amorphous InGaZnO_x (In/Ga/Zn molar ratio 1/1/2), O atom (neighbours Ga at 1.82 Å (which has 4 O), Ga at 1.85 Å (3 O), Zn at 1.97 Å (4 O); 3.39 Å from the defect) at an O vacancy (charge +1; the missing O was bonded to 2 Ga and 1 Zn; nearest metals Ga at 1.9 Å, Zn at 2.6 Å, Ga at 2.9 Å, Zn at 3.1 Å and Zn at 3.2 Å)
functional: r2SCAN
remark: a learned potential made the glass; this form is never the stable one in HSE06
s-projected atomic spin population (PAW sphere): 0.007 electrons
p contribution to the atom's net spin in its projector augmented-wave (PAW) sphere: 0.056 electrons

amorphous InGaZnO_x (In/Ga/Zn molar ratio 5/1/3), In atom (neighbours O at 2.13, 2.16, 2.16, 2.20, 2.24 and 2.25 Å; nearest metal Ga at 2.90 Å; 2.87 Å from the defect) at interstitial H (charge 0; as H on metal; nearest metals Zn at 1.7 Å, In at 2.7 Å, In at 2.9 Å, Zn at 2.9 Å and In at 3.5 Å)
functional: r2SCAN
remark: a learned potential made the glass; the structure isn't a minimum in HSE06; this form is never the stable one in HSE06
s-projected atomic spin population (PAW sphere): -0.002 electrons
p contribution to the atom's net spin in its projector augmented-wave (PAW) sphere: -0.002 electrons
d-orbital spin population in the atom's PAW sphere: 0.000 electrons

In-Ga-O in the amorphous phase (In:Ga at. ratio 1:2), O atom (neighbours Ga at 1.94 Å (which has 5 O), In at 2.04 Å (3 O), In at 2.29 Å (7 O); 4.13 Å from the defect) at an O vacancy (charge +1; the missing O was bonded to 1 In and 2 Ga; nearest metals Ga at 1.5 Å, Ga at 2.1 Å, In at 2.2 Å, Ga at 3.4 Å and Ga at 3.4 Å)
functional: r2SCAN
remark: a learned potential made the glass; this form is never the stable one in HSE06
s-projected atomic spin population (PAW sphere): 0.002 electrons
p contribution to the atom's net spin in its projector augmented-wave (PAW) sphere: 0.056 electrons

amorphous InGaZnO4 generated with a cooling rate of 3 K/ps, O atom (neighbours Ga at 1.94 Å (which has 5 O), Ga at 1.99 Å (5 O), Zn at 2.06 Å (4 O), In at 2.22 Å (6 O); H at 2.24 Å; 2.24 Å from the defect) at interstitial H (charge 0; as H on metal; nearest metals In at 2.0 Å, Ga at 2.1 Å, Ga at 2.7 Å, Ga at 2.7 Å and In at 2.8 Å)
functional: r2SCAN
remark: a learned potential made the glass; the structure isn't a minimum in HSE06; this form is never the stable one in HSE06
s-projected atomic spin population (PAW sphere): 0.002 electrons
p contribution to the atom's net spin in its projector augmented-wave (PAW) sphere: 0.072 electrons

amorphous InGaZnO_x (In/Ga/Zn molar ratio 1/1/4), Zn atom (neighbours O at 1.95, 1.97, 2.10, 2.11 and 2.48 Å; nearest metal Zn at 2.85 Å; 4.31 Å from the defect) at interstitial H (charge 0; as H on metal; nearest metals Zn at 1.7 Å, In at 2.0 Å, Zn at 2.7 Å, In at 2.8 Å and Zn at 3.2 Å)
functional: HSE06 on r²SCAN geometries
remark: a learned potential made the glass; the structure isn't a minimum in HSE06; this form is never the stable one in HSE06
s-projected atomic spin population (PAW sphere): -0.003 electrons
p contribution to the atom's net spin in its projector augmented-wave (PAW) sphere: -0.001 electrons
d-orbital spin population in the atom's PAW sphere: 0.009 electrons

amorphous InGaZnO_x (In/Ga/Zn molar ratio 2/1/3), O atom (neighbours Zn at 2.05 Å (which has 5 O), Zn at 2.08 Å (4 O), In at 2.16 Å (5 O), In at 2.16 Å (5 O); 3.47 Å from the defect) at an O vacancy (charge +1; the missing O was bonded to 2 In and 2 Zn; nearest metals In at 1.8 Å, Zn at 1.8 Å, Zn at 2.4 Å, In at 2.4 Å and Zn at 3.7 Å)
functional: LAK on r²SCAN geometries
remark: a learned potential made the glass; it may ionize in a larger cell; this form is never the stable one in HSE06
s-projected atomic spin population (PAW sphere): 0.005 electrons
p contribution to the atom's net spin in its projector augmented-wave (PAW) sphere: 0.052 electrons

amorphous InGaZnO_x (In/Ga/Zn molar ratio 1/2/1), Zn atom (neighbours O at 1.91, 1.93 and 1.94 Å; nearest metal Ga at 2.79 Å; 1.96 Å from the defect) at an O vacancy (charge +1; the missing O was bonded to 1 In, 2 Ga and 1 Zn; nearest metals Ga at 1.9 Å, Zn at 2.0 Å, In at 2.3 Å, Ga at 2.5 Å and Ga at 3.1 Å)
functional: r2SCAN
remark: a learned potential made the glass; this form is never the stable one in HSE06
s-projected atomic spin population (PAW sphere): 0.017 electrons
p contribution to the atom's net spin in its projector augmented-wave (PAW) sphere: 0.035 electrons
d-orbital spin population in the atom's PAW sphere: 0.018 electrons

In-Ga-O in the amorphous phase (In:Ga at. ratio 1:5), O atom (neighbours Ga at 1.83 Å (which has 3 O), Ga at 1.91 Å (5 O), Ga at 1.93 Å (5 O); 2.63 Å from the defect) at an O vacancy (charge +1; the missing O was bonded to 4 Ga; nearest metals Ga at 1.9 Å, Ga at 2.2 Å, Ga at 2.3 Å, Ga at 2.4 Å and Ga at 3.5 Å)
functional: HSE06 on r²SCAN geometries
remark: a learned potential made the glass; it may ionize in a larger cell; this form is never the stable one in HSE06
s-projected atomic spin population (PAW sphere): 0.009 electrons
p contribution to the atom's net spin in its projector augmented-wave (PAW) sphere: 0.046 electrons

amorphous InGaZnO_x (In/Ga/Zn molar ratio 2/3/1), Ga atom (neighbours O at 1.85, 1.88 and 1.91 Å; nearest metal Ga at 3.00 Å; 2.28 Å from the defect) with the most spin in its sphere at an O vacancy holding one H (charge 0; as H on metal; the missing O was bonded to 1 In, 1 Ga and 1 Zn; nearest metals In at 1.9 Å, Zn at 2.1 Å, Ga at 2.3 Å, In at 3.3 Å and In at 3.4 Å)
functional: HSE06 on r²SCAN geometries
remark: a learned potential made the glass; it may ionize in a larger cell; this form is never the stable one in HSE06
s-projected atomic spin population (PAW sphere): 0.177 electrons
p contribution to the atom's net spin in its projector augmented-wave (PAW) sphere: 0.135 electrons
d-orbital spin population in the atom's PAW sphere: 0.001 electrons

amorphous Ga-Zn oxide (Ga:Zn = 1:5), Ga atom (neighbours O at 1.82, 1.83 and 1.91 Å; nearest metal Zn at 2.52 Å; 4.7 Å from the defect) with the most spin in its sphere at an O vacancy holding one H (charge 0; as H on metal; the missing O was bonded to 1 Ga and 3 Zn; nearest metals Ga at 1.7 Å, Zn at 2.2 Å, Zn at 2.3 Å, Zn at 2.7 Å and Zn at 3.3 Å)
functional: r2SCAN
remark: a learned potential made the glass; it may ionize in a larger cell; this form is never the stable one in HSE06
s-projected atomic spin population (PAW sphere): 0.087 electrons
p contribution to the atom's net spin in its projector augmented-wave (PAW) sphere: 0.103 electrons
d-orbital spin population in the atom's PAW sphere: 0.011 electrons

amorphous In-Ga-Zn oxide (In:Ga:Zn = 5:1:6), In atom (neighbours O at 2.08, 2.11, 2.12, 2.13 and 2.19 Å; nearest metal Ga at 3.07 Å; 4.79 Å from the defect) at an O vacancy (charge +1; the missing O was bonded to 2 In and 1 Ga; nearest metals Ga at 1.6 Å, In at 2.0 Å, Zn at 3.2 Å, Zn at 3.3 Å and In at 3.3 Å)
functional: HSE06 on r²SCAN geometries
remark: a learned potential made the glass; this form is never the stable one in HSE06
s-projected atomic spin population (PAW sphere): 0.001 electrons
p contribution to the atom's net spin in its projector augmented-wave (PAW) sphere: 0.001 electrons
d-orbital spin population in the atom's PAW sphere: 0.001 electrons

amorphous InGaZnO_x (In/Ga/Zn molar ratio 1/3/6), In atom (neighbours O at 2.02, 2.03, 2.08 and 2.12 Å; nearest metal Zn at 3.11 Å; 2.03 Å from the defect) at an O vacancy (charge +1; the missing O was bonded to 1 In, 1 Ga and 2 Zn; nearest metals Ga at 1.8 Å, In at 2.0 Å, Zn at 2.1 Å, Zn at 2.1 Å and Zn at 3.5 Å)
functional: HSE06 on r²SCAN geometries
remark: a learned potential made the glass; this form is never the stable one in HSE06
s-projected atomic spin population (PAW sphere): 0.011 electrons
p contribution to the atom's net spin in its projector augmented-wave (PAW) sphere: 0.010 electrons
d-orbital spin population in the atom's PAW sphere: 0.008 electrons

amorphous InGaZnO_x (In/Ga/Zn molar ratio 10/1/1), O atom (neighbours Ga at 1.87 Å (which has 4 O), In at 2.07 Å (5 O), In at 2.09 Å (3 O); 3.29 Å from the defect) at an O vacancy (charge +1; the missing O was bonded to 3 In; nearest metals In at 1.7 Å, In at 2.2 Å, In at 2.3 Å, In at 3.2 Å and In at 3.6 Å)
functional: HSE06 on r²SCAN geometries
remark: a learned potential made the glass; this form is never the stable one in HSE06
s-projected atomic spin population (PAW sphere): 0.004 electrons
p contribution to the atom's net spin in its projector augmented-wave (PAW) sphere: 0.047 electrons

glassy Ga2O3, Ga atom (neighbours O at 1.85, 1.90, 1.98 and 2.24 Å; nearest metal Ga at 3.00 Å; 1.95 Å from the defect) with the most spin in its sphere at an O vacancy (charge +1; the missing O was bonded to 3 Ga; nearest metals Ga at 1.7 Å, Ga at 2.0 Å, Ga at 2.3 Å, Ga at 3.3 Å and Ga at 3.3 Å)
functional: HSE06 on r²SCAN geometries
remark: a learned potential made the glass; this form is never the stable one in HSE06
s-projected atomic spin population (PAW sphere): 0.084 electrons
p contribution to the atom's net spin in its projector augmented-wave (PAW) sphere: 0.090 electrons
d-orbital spin population in the atom's PAW sphere: 0.014 electrons

In-Ga-O in the amorphous phase (In:Ga at. ratio 1:1), O atom (neighbours Ga at 1.91 Å (which has 5 O), In at 2.10 Å (4 O), In at 2.22 Å (6 O), In at 2.31 Å (6 O); 3.32 Å from the defect) at an O vacancy (charge +1; the missing O was bonded to 1 In and 2 Ga; nearest metals Ga at 1.7 Å, In at 1.9 Å, Ga at 2.6 Å, Ga at 3.3 Å and In at 3.4 Å)
functional: r2SCAN
remark: a learned potential made the glass; this form is never the stable one in HSE06
s-projected atomic spin population (PAW sphere): 0.003 electrons
p contribution to the atom's net spin in its projector augmented-wave (PAW) sphere: 0.053 electrons

amorphous InGaZnO_x (In/Ga/Zn molar ratio 3/1/1), O atom (neighbours Ga at 2.11 Å (which has 5 O), In at 2.16 Å (6 O), In at 2.17 Å (6 O), In at 2.28 Å (4 O); 3.07 Å from the defect) at an O vacancy (charge +1; the missing O was bonded to 4 In; nearest metals In at 2.1 Å, In at 2.2 Å, In at 2.6 Å, In at 2.6 Å and In at 3.7 Å)
functional: r2SCAN
remark: a learned potential made the glass; the structure isn't a minimum in HSE06; it may ionize in a larger cell; this form is never the stable one in HSE06
s-projected atomic spin population (PAW sphere): 0.007 electrons
p contribution to the atom's net spin in its projector augmented-wave (PAW) sphere: 0.041 electrons

amorphous In-Ga-Zn oxide (In:Ga:Zn = 1:3:2), Ga atom (neighbours O at 1.78, 1.80 and 1.86 Å; nearest metal Ga at 2.97 Å; 1.76 Å from the defect) at an O vacancy (charge +1; the missing O was bonded to 1 In and 3 Ga; nearest metals Ga at 1.6 Å, Ga at 1.8 Å, Ga at 2.3 Å, In at 2.4 Å and Ga at 3.2 Å)
functional: r2SCAN
remark: a learned potential made the glass; this form is never the stable one in HSE06
s-projected atomic spin population (PAW sphere): 0.032 electrons
p contribution to the atom's net spin in its projector augmented-wave (PAW) sphere: 0.065 electrons
d-orbital spin population in the atom's PAW sphere: 0.018 electrons

amorphous InGaZnO_x (In/Ga/Zn molar ratio 3/1/2), In atom (neighbours O at 2.08, 2.10, 2.13, 2.16, 2.21 and 2.47 Å; nearest metal In at 3.12 Å; 5.01 Å from the defect) at an O vacancy (charge +1; the missing O was bonded to 2 In, 1 Ga and 1 Zn; nearest metals In at 1.7 Å, In at 1.9 Å, Ga at 2.2 Å, Zn at 3.0 Å and Ga at 3.4 Å)
functional: LAK on r²SCAN geometries
remark: a learned potential made the glass; it may ionize in a larger cell; this form is never the stable one in HSE06
s-projected atomic spin population (PAW sphere): 0.002 electrons
p contribution to the atom's net spin in its projector augmented-wave (PAW) sphere: 0.001 electrons
d-orbital spin population in the atom's PAW sphere: 0.001 electrons

In-Zn-O in the amorphous phase (In:Zn at. ratio 1:1), O atom (neighbours Zn at 2.03 Å (which has 4 O), In at 2.17 Å (5 O), In at 2.31 Å (4 O), In at 2.49 Å (5 O); 3.02 Å from the defect) at an O vacancy (charge +1; the missing O was bonded to 2 In and 1 Zn; nearest metals In at 2.0 Å, Zn at 2.1 Å, In at 2.3 Å, In at 3.1 Å and Zn at 3.8 Å)
functional: HSE06 on r²SCAN geometries
remark: a learned potential made the glass; it may ionize in a larger cell; this form is never the stable one in HSE06
s-projected atomic spin population (PAW sphere): 0.008 electrons
p contribution to the atom's net spin in its projector augmented-wave (PAW) sphere: 0.057 electrons

amorphous InGaZnO_x (In/Ga/Zn molar ratio 2/1/1), In atom (neighbours O at 2.11, 2.12, 2.14 and 2.16 Å; nearest metal Zn at 2.84 Å; 1.92 Å from the defect) with the most spin in its sphere at an O vacancy (charge +1; the missing O was bonded to 3 In and 1 Zn; nearest metals In at 1.9 Å, Zn at 2.2 Å, In at 2.3 Å, In at 2.4 Å and Ga at 3.3 Å)
functional: LAK on r²SCAN geometries
remark: a learned potential made the glass; this form is never the stable one in HSE06
s-projected atomic spin population (PAW sphere): 0.099 electrons
p contribution to the atom's net spin in its projector augmented-wave (PAW) sphere: 0.081 electrons
d-orbital spin population in the atom's PAW sphere: 0.005 electrons

Ga-Zn-O in the amorphous phase (Ga:Zn at. ratio 1:2), O atom (neighbours Zn at 1.90 Å (which has 4 O), Zn at 1.92 Å (4 O), Zn at 2.01 Å (4 O), Zn at 2.08 Å (3 O); 3.35 Å from the defect) at an O vacancy (charge +1; the missing O was bonded to 1 Ga and 2 Zn; nearest metals Zn at 1.7 Å, Ga at 1.9 Å, Zn at 2.5 Å, Zn at 3.4 Å and Zn at 3.4 Å)
functional: LAK on r²SCAN geometries
remark: a learned potential made the glass; this form is never the stable one in HSE06
s-projected atomic spin population (PAW sphere): 0.003 electrons
p contribution to the atom's net spin in its projector augmented-wave (PAW) sphere: 0.047 electrons

amorphous InGaZnO_x (In/Ga/Zn molar ratio 3/2/1), In atom (neighbours O at 2.05, 2.05, 2.10, 2.10 and 2.50 Å; nearest metal Ga at 3.00 Å; 3.97 Å from the defect) at an O vacancy (charge +1; the missing O was bonded to 3 In and 1 Ga; nearest metals Ga at 1.5 Å, In at 1.9 Å, In at 2.3 Å, In at 2.9 Å and Ga at 3.7 Å)
functional: LAK on r²SCAN geometries
remark: a learned potential made the glass; this form is never the stable one in HSE06
s-projected atomic spin population (PAW sphere): 0.003 electrons
p contribution to the atom's net spin in its projector augmented-wave (PAW) sphere: 0.003 electrons
d-orbital spin population in the atom's PAW sphere: 0.001 electrons

Ga-Zn-O in the amorphous phase (Ga:Zn at. ratio 1:1), Ga atom (neighbours O at 1.83, 1.93, 1.98, 2.13 and 2.16 Å; nearest metal Ga at 2.99 Å; 3.9 Å from the defect) at an O vacancy (charge +1; the missing O was bonded to 2 Ga and 2 Zn; nearest metals Ga at 1.8 Å, Ga at 1.8 Å, Zn at 2.3 Å, Zn at 2.4 Å and Zn at 3.5 Å)
functional: r2SCAN
remark: a learned potential made the glass; this form is never the stable one in HSE06
s-projected atomic spin population (PAW sphere): 0.006 electrons
p contribution to the atom's net spin in its projector augmented-wave (PAW) sphere: 0.004 electrons
d-orbital spin population in the atom's PAW sphere: 0.000 electrons

amorphous Ga-Zn oxide (Ga:Zn = 5:1), Zn atom (neighbours O at 1.96, 1.97, 2.01 and 2.16 Å; nearest metal Zn at 2.86 Å; 5.07 Å from the defect) at an O vacancy holding two H (charge +1; as one H on metal and a hydroxyl; the missing O was bonded to 3 Ga; nearest metals Ga at 1.8 Å, Ga at 1.9 Å, Ga at 2.3 Å, Zn at 2.8 Å and Ga at 3.0 Å)
functional: HSE06 on r²SCAN geometries
remark: a learned potential made the glass; this form is never the stable one in HSE06
s-projected atomic spin population (PAW sphere): 0.004 electrons
p contribution to the atom's net spin in its projector augmented-wave (PAW) sphere: 0.002 electrons
d-orbital spin population in the atom's PAW sphere: 0.001 electrons